Simulation summary

When a (110)-oriented surface of intermetallic CoNi2Cu (Pmm2) (4.0 Å film) is calculated with MACE-MPA-0 (machine-learned potential), the surface energy per unit area is 1.76 J/m^2.
When a (010)-oriented surface of Ta2O5 (tantalum oxide) (Cmmm) (19.3 Å film) is calculated with MACE-MPA-0 (machine-learned potential), the surface energy per unit area is 0.69 J/m^2.
We ran LDA on a (001)-oriented surface of MnZnTe2 (manganese zinc telluride) (Pnnm) (6.3 Å film) and found that its total magnetic moment per atom is 0.80 μB/atom.
When umangite (Cu3Se2) is calculated with r2SCAN, the DOS near EF (about ±0.2 eV) is 0.823 states/eV per atom.
We ran vdW-DF-cx on TiCl4 (titanium chloride) (P2/c) (remark: doubtful) and found that its mh* (harmonic average over directions) is 2.032 m_e.
When a (100)-oriented surface of GaAl2P3 (gallium aluminum phosphide) (I-4m2) (7.8 Å film) is calculated with LDA, the CBM depth below vacuum is 4.52 eV.
In the lab, TiO2 (rutile, P42/mnm) shows a mean surface energy of 2.2 J/m² (anhydrous surface). When a (100)-oriented surface of rutile TiO2 (P42/mnm) (11.5 Å film) is calculated with SevenNet-0 (machine-learned potential), the surface energy per unit area is 0.59 J/m^2.
We ran r2SCAN on a (010)-oriented surface of TiVSi4 (titanium vanadium silicide) (Amm2) (8.7 Å film) and found that its computed band-gap energy is 0.00 eV.
We ran PBEsol on intermetallic CuPd (R-3m) and found that its lattice parameter a is 4.190 Å, its lattice parameter c is 5.130 Å, its ρ is 10.86 g/cm3, its average nearest-neighbour interatomic distance is 2.565 Å and its average distance from Pd to its 8 nearest neighbors is 2.566 Å.
When a (010)-oriented surface of ScTaO4 (scandium tantalum oxide) (C2/c) (5.4 Å film) is calculated with PBE, the average nearest-neighbour interatomic distance is 1.905 Å, the slab thickness between the outermost nuclei is 4.404 Å and the minimum interatomic distance is 1.874 Å.
We ran PBE+D3(BJ) on the (010) surface of In2AlPAs2 (Cm) (6.2 Å film) and found that its computed lowest direct bandgap is 0.919 eV.
We ran PET-MAD-S 1.6+D3(BJ) (machine-learned potential) on a neutral B interstitial in α-B (R-3m) (48-atom cell, from the pure elements) and found that its energy of formation is 2.30 eV.